First-principles data

formula, symmetry, case, functional, remark, result
ordered Hf0.5Zr0.5O2, "Pc, monoclinic", "Y dopant on a Zr site next to a W dopant on a Hf site, polar orthorhombic phase, Hf and Zr in alternate (001) planes, charge -1, spin 1, about C1 symmetry, nucleus: W with 7 O at 1.96 to 2.28 Å, part of the defect and with the most spin", HSE06, -, spin-up minus spin-down electron count in the atom's Voronoi cell 1.513 electrons; Ns↑ − Ns↓ in the atom's PAW sphere 0.072 electrons; p-orbital spin population in the atom's PAW sphere 0.005 electrons; d-projected spin magnetization within the atom's PAW sphere 1.441 electrons; f-electron spin density integrated over the atomic PAW sphere 0.001 electrons
ZrSiO4, I41/amd, "P on Si's site next to interstitial H, charge -1, spin 1/2, about C1 symmetry, nucleus: Zr with 8 O at 2.20 to 2.36 Å, with the most spin", PBEsol on HSE06 geometries, this charge is never the stable one, spin-up minus spin-down electron count in the atom's Voronoi cell 0.477 electrons
rutile SnO2, P42/mnm, "Ru on Sn's site, charge 0, spin 1, about D2h symmetry, nucleus: Sn with 6 O at 2.06 to 2.07 Å, 3.19 Å from the atom with the most spin, mean of 2 alike", DD-PBE0 on HSE06 geometries, -, spin-up minus spin-down electron count in the atom's Voronoi cell -0.002 electrons
4H-SiC, -, "F at an interstitial site next to a Cl dopant on a C site, 4H polytype, charge -1, spin 1/2, on the hexagonal site of C, about C1 symmetry, nucleus: Si with 3 C at 1.83 to 1.84 Å, 1 Cl at 2.53 Å and 2 Si at 2.64 Å, with the most spin", r²SCAN on HSE06 geometries, -, spin-up minus spin-down electron count in the atom's Voronoi cell 0.314 electrons
β-Si3N4, P63/m, "Nb on Si's site, charge -1, spin 1, about Cs symmetry, nucleus: Si with 4 N at 1.67 to 1.73 Å, 3.18 Å from the atom with the most spin", r²SCAN on HSE06 geometries, -, spin-up minus spin-down electron count in the atom's Voronoi cell 0.011 electrons
sapphire (Al2O3), -, "F dopant on an O site next to a C dopant on an Al site, charge +3, spin 1/2, about C1 symmetry, nucleus: Al with 6 O at 1.83 to 2.00 Å, 1.88 Å from the atom with the most spin", DD-PBE0 on HSE06 geometries, -, spin-up minus spin-down electron count in the atom's Voronoi cell -0.009 electrons
alpha-quartz SiO2, -, "Zr dopant on a Si site next to a C dopant on a Si site, charge -1, spin 1/2, about C1 symmetry, nucleus: Si with 4 O at 1.60 to 1.62 Å, 2.54 Å from the atom with the most spin", DD-PBE0 on HSE06 geometries, "a lower, rearranged state exists", spin-up minus spin-down electron count in the atom's Voronoi cell 0.002 electrons
HfO2, Pca21, "Y on Hf's site next to Zr on Hf's site, charge +1, spin 1, about C1 symmetry, nucleus: Y with 7 O at 2.14 to 2.42 Å, part of the defect, 4.63 Å from the atom with the most spin", HSE06, the electron may be partly the host's own, spin-up minus spin-down electron count in the atom's Voronoi cell 0.003 electrons; p-orbital spin population in the atom's PAW sphere 0.007 electrons; f-electron spin density integrated over the atomic PAW sphere 0.002 electrons
zinc-blende GaP, F-43m, "Cd on Ga's site next to interstitial H, charge -1, spin 1/2, about C3v symmetry, nucleus: P with 1 H at 1.51 Å, 3 Ga at 2.35 to 2.36 Å and 1 Cd at 2.68 Å, 1.51 Å from the atom with the most spin", HSE06, this charge is never the stable one, spin-up minus spin-down electron count in the atom's Voronoi cell 0.123 electrons; Ns↑ − Ns↓ in the atom's PAW sphere -0.004 electrons; p-orbital spin population in the atom's PAW sphere 0.002 electrons; d-projected spin magnetization within the atom's PAW sphere 0.040 electrons
cubic Y2O3, -, "Si dopant on an Y site next to a Si dopant on an Y site, charge +1, spin 1/2, on the Y site with 6 O at a mean 2.28 Å and the Y site with 6 O at a mean 2.28 Å, about C1 symmetry, nucleus: Y with 6 O at 2.25 to 2.81 Å, 3.82 Å from the atom with the most spin", DD-PBE0 on HSE06 geometries, this charge is never the stable one, spin-up minus spin-down electron count in the atom's Voronoi cell 0.210 electrons
zircon-type HfSiO4, -, "Y dopant on a Hf site next to a Si-on-Hf antisite defect, charge 0, spin 1/2, about Cs symmetry, nucleus: Si with 4 O at 1.59 to 1.70 Å, 1.7 Å from the atom with the most spin", PBEsol on HSE06 geometries, "a lower, rearranged state exists", spin-up minus spin-down electron count in the atom's Voronoi cell -0.006 electrons
diamond-cubic Ge, "Fd-3m, cubic", "Ag at a substitutional site, at the measured lattice, charge -2, spin 1/2, about Cs symmetry, nucleus: Ge with 4 Ge at 2.44 to 2.46 Å, 2.44 Å from the atom with the most spin, mean of 2 alike", DD-PBE0 on HSE06 geometries, probably depends on the cell's size; sensitive to the k-mesh, spin-up minus spin-down electron count in the atom's Voronoi cell 0.030 electrons
wurtzite AlN, "P6_3mc, hexagonal", "Zr dopant on an Al site next to a Si dopant on an Al site, charge 0, spin 1, about C1 symmetry, nucleus: Al with 4 N at 1.84 to 1.91 Å, 3.19 Å from the atom with the most spin", PBEsol on HSE06 geometries, -, spin-up minus spin-down electron count in the atom's Voronoi cell 0.011 electrons
C, Fd-3m, "S on C's site next to Si on C's site, charge -1, spin 1/2, about Cs symmetry, nucleus: C with 4 C at 1.51 to 1.55 Å, 5.3 Å from the atom with the most spin, mean of 2 alike", r²SCAN on HSE06 geometries, -, spin-up minus spin-down electron count in the atom's Voronoi cell 0.012 electrons
zinc-blende GaAs, F-43m, "Si on As's site next to Zn on Ga's site, charge -1, spin 1/2, about C3v symmetry, nucleus: Si with 3 Ga at 2.38 Å and 1 Zn at 2.55 Å, part of the defect and with the most spin", HSE06, -, spin-up minus spin-down electron count in the atom's Voronoi cell 0.380 electrons; Ns↑ − Ns↓ in the atom's PAW sphere 0.008 electrons; p-orbital spin population in the atom's PAW sphere 0.149 electrons; d-projected spin magnetization within the atom's PAW sphere 0.002 electrons
hexagonal La2O3, -, "N dopant on an O site next to a N dopant on an O site, charge +1, spin 1/2, on the O site with 6 La at a mean 2.73 Å and the O site with 4 La at a mean 2.39 Å, about Cs symmetry, nucleus: La with 2 N at 2.34 to 2.70 Å and 5 O at 2.35 to 3.01 Å, 2.7 Å from the atom with the most spin, mean of 2 alike", r²SCAN on HSE06 geometries, this charge is never the stable one, spin-up minus spin-down electron count in the atom's Voronoi cell 0.008 electrons
diamond cubic Si, Fd-3m, "Bi on Si's site next to a vacancy of Si, charge -1, spin 1, about C3v symmetry, nucleus: Si with 3 Si at 2.34 to 2.36 Å, with the most spin, mean of 3 alike", HSE06, -, spin-up minus spin-down electron count in the atom's Voronoi cell 0.355 electrons; Ns↑ − Ns↓ in the atom's PAW sphere 0.038 electrons; p-orbital spin population in the atom's PAW sphere 0.116 electrons
zinc-blende InP, -, "H at an interstitial site next to an In vacancy defect, charge -1, spin 1/2, about Cs symmetry, nucleus: P with 3 In at 2.56 Å, with the most spin", HSE06, -, spin-up minus spin-down electron count in the atom's Voronoi cell 0.745 electrons; Ns↑ − Ns↓ in the atom's PAW sphere 0.020 electrons; p-orbital spin population in the atom's PAW sphere 0.372 electrons; d-projected spin magnetization within the atom's PAW sphere -0.001 electrons
monoclinic ZrO2, P21/c, "Li on Zr's site, charge -2, spin 1/2, about C1 symmetry, nucleus: Zr with 7 O at 2.03 to 2.25 Å, 2.17 Å from the atom with the most spin", r²SCAN on HSE06 geometries, this charge is never the stable one, spin-up minus spin-down electron count in the atom's Voronoi cell -0.015 electrons
anatase (TiO2), -, "Cr dopant on a Ti site, charge +1, spin 1/2, about Cs symmetry, nucleus: Ti with 6 O at 1.87 to 2.02 Å, 3.0 Å from the atom with the most spin, mean of 2 alike", DD-PBE0 on HSE06 geometries, -, spin-up minus spin-down electron count in the atom's Voronoi cell 0.008 electrons
BN, F-43m, "Ni on B's site, charge 0, spin 3/2, about Td symmetry, nucleus: B with 4 N at 1.53 to 1.58 Å, 2.6 Å from the atom with the most spin, mean of 12 alike", r²SCAN on HSE06 geometries, -, spin-up minus spin-down electron count in the atom's Voronoi cell 0.003 electrons